compound; symmetry; case; functional; remark; result
YHOSe; P21/m; (010) surface, 11.8 Å film; LDA; -; calculated band gap E_g 2.3 eV
RhMnSi; Pnma; Ni_{Rh}, 12.5% Ni; PBEsol; -; "density of electronic states g(E) within roughly 0.4 eV on either side of the Fermi level 0.591 states/eV per atom; spin polarization P close to the Fermi level -26.88 %; total magnetic moment per cell 25.7 Bohr magnetons; largest single-site spin moment (m_max) 3.244 Bohr magnetons"
PdPtTi; Pnma; -; HISS; -; density of electronic states g(E) within roughly 0.4 eV on either side of the Fermi level 0.385 states/eV per atom
HgPd(001); P2₁3; 13.0 Å film; v2-sregTM; -; density of electronic states g(E) within roughly 0.2 eV on either side of the Fermi level 0.305 states/eV per atom
Ru₁₇Zr; C2/m; close pair; optB88-vdW; -; density of electronic states g(E) within roughly 0.4 eV on either side of the Fermi level 0.905 states/eV per atom
AlAg₆Mg; P4/mmm; Hg_{Al}, 1 in 4; PBEsol; -; substitution energy 0.4 eV
MnRb₂Se₂; Ibam; Fe_{Mn}, 1 in 6; HSE03; not the ground state; "calculated largest E_g near the Fermi energy 2.401 eV; calculated ε(lowest unoccupied) − ε(highest occupied) 2.401 eV; total magnetic moment per cell 29 Bohr magnetons; largest single-site spin moment (m_max) 4.462 Bohr magnetons"
LiBH4; Ama2; -; HSE06; -; "calculated largest E_g near the Fermi energy 6.850 eV; calculated ε(lowest unoccupied) − ε(highest occupied) 6.850 eV"
Hg₂Cd₃S₃Se₂(100); C2; 4.7 Å film; HSE06; -; "average nearest-neighbor distance 2.400 Å; film thickness (nucleus to nucleus) 3.984 Å; separation of the closest pair of atoms 2.344 Å"
CrBaS₂(001); P4/nmm; 9.0 Å film; TASK; -; total magnetic moment per atom 1.0 Bohr magnetons per atom
ZnCo₆Ti₅(001); Immm; 6.2 Å film; PET-OMat-S (machine-learned potential); -; surface energy γ 2.1 J m⁻²
RuTiSr₄O₈; Cmmm; -; HSE06; -; total magnetic moment per atom 0.1 Bohr magnetons per atom
CsKH2Br4; I422; -; WC; -; electron effective mass 0.34 m_0
ZrY₃O; Pm3̄m; neutral Yᵢ, 40-atom cell, from the pure elements; LAK; doubtful: it includes the strain energy of another functional's geometry; energy of formation 5.0 eV
InCoIrSc(110); F4̄3m; 4.4 Å film; HSE06; -; "spin polarization P close to the Fermi level -43.34 %; largest single-site spin moment (m_max) 1.945 Bohr magnetons"
PtCs₂F₄Br₂; I4/mmm; -; r2SCAN; -; formation energy from the elements -2.0 eV/atom
NbHf₂CN₂(110); I4mm; 9.0 Å film; rMS-RPBEl; -; density of electronic states g(E) within roughly 0.2 eV on either side of the Fermi level 0.318 states/eV per atom
La4YSn3; I4/mcm; (101) surface, 11.1 Å film; WC; -; vacuum work function 2.5 eV
AlGa₂AsTe₂S; Cm; -; r2SCAN; doubtful; electron effective mass 0.28 m_0
Sc₂AsTe; R3̄m; Br_{Te}, 1 in 7; HISS; -; density of electronic states g(E) within roughly 0.4 eV on either side of the Fermi level 0.362 states/eV per atom
PtCuSb; Cmce; -; HSE06; doubtful: it includes the strain energy of another functional's geometry; formation energy from the elements -0.3 eV/atom
MoW₃S₆Se₂; P6̄m2; -; HSE06; -; "calculated largest E_g near the Fermi energy 0.591 eV; calculated ε(lowest unoccupied) − ε(highest occupied) 0.591 eV"
AlFe₅Si₄(110); P4/mmm; 7.8 Å film; HSE06; -; calculated band gap E_g 0.0 eV
ZnAu₃Y₃Mg₂; Amm2; -; PBEsol; -; K_0 83 GPa